Sc3HfZr2Ir6 (C2/m) by r²SCAN -> ΔEf -1.03 eV atom⁻¹
Y2AuGe (Amm2) by PBEsol -> ΔEf -0.93 eV atom⁻¹